cubic hafnium molybdate (P2_13, #198), wavelength: 213, thickness: 1000, diameter: 30, bias: 2, gap: HSE06, bands: semilocal by AMSET (on r2SCAN's bands) -> mobility of electrons in the photodiode 1.6 cm²/(V s), mobility of holes in the photodiode 1.1 cm²/(V s)
hexagonal Y2CS (P6_3/mmc, #194), wavelength: 850, thickness: 600, diameter: 5, bias: 1.2, gap: HSE06, bands: hse06 by AMSET (on HSE06's bands) -> mobility of electrons in the photodiode 256.4 cm²/(V s), mobility of holes in the photodiode 108.2 cm²/(V s)
Y6MgC3S4 (R-3m), wavelength: 850, thickness: 600, diameter: 5, bias: 1.2, gap: HSE06, bands: hse06 by AMSET (on HSE06's bands) -> mobility of electrons in the photodiode 243.4 cm²/(V s), mobility of holes in the photodiode 51.4 cm²/(V s)
orthorhombic LaGaGeO5 (Pbam, #55), wavelength: 193, thickness: 1200, diameter: 40, bias: 3, gap: HSE06, bands: semilocal by AMSET (on r2SCAN's bands) -> mobility of electrons in the photodiode 118.9 cm²/(V s), mobility of holes in the photodiode 4.7 cm²/(V s)
cubic RuTeSe (P2_13, #198), wavelength: 670, thickness: 2500, diameter: 30, bias: 5, gap: HSE06, bands: semilocal by AMSET (on r2SCAN's bands) -> mobility of electrons in the photodiode 420.5 cm²/(V s), mobility of holes in the photodiode 34.8 cm²/(V s)
monoclinic TiSi39C40 (Pm, #6), wavelength: 355, thickness: 2000, diameter: 80, bias: 5, gap: G0W0, bands: semilocal by AMSET (on r2SCAN's bands) -> mobility of electrons in the photodiode 1304.1 cm²/(V s), mobility of holes in the photodiode 237.0 cm²/(V s)
orthorhombic HgGeSe3 (C222_1, #20), wavelength: 470, thickness: 500, diameter: 20, bias: 1.2, gap: HSE06, bands: semilocal by AMSET (on r2SCAN's bands) -> mobility of electrons in the photodiode 141.0 cm²/(V s), mobility of holes in the photodiode 18.2 cm²/(V s)
orthorhombic Cd2SeS (Pna2_1, #33), wavelength: 405, thickness: 500, diameter: 20, bias: 1.2, gap: HSE06, bands: semilocal by AMSET (on r2SCAN's bands) -> mobility of electrons in the photodiode 345.8 cm²/(V s), mobility of holes in the photodiode 14.7 cm²/(V s)
monoclinic As2SO8 (Cc, #9), wavelength: 266, thickness: 1200, diameter: 40, bias: 3, gap: HSE06, bands: semilocal by AMSET (on r2SCAN's bands) -> mobility of electrons in the photodiode 26.4 cm²/(V s), mobility of holes in the photodiode 4.0 cm²/(V s)
rhombohedral InAl4BiSb4 (R3m, #160), wavelength: 940, thickness: 800, diameter: 10, bias: 2.8, gap: HSE06, bands: hse06 by AMSET (on HSE06's bands) -> mobility of electrons in the photodiode 532.5 cm²/(V s), mobility of holes in the photodiode 930.1 cm²/(V s)
delafossite YCuO2 (R-3m, #166) by AMSET (on r2SCAN's bands) -> mobility of electrons in the photodiode 38.4 cm²/(V s), mobility of holes in the photodiode 3.7 cm²/(V s)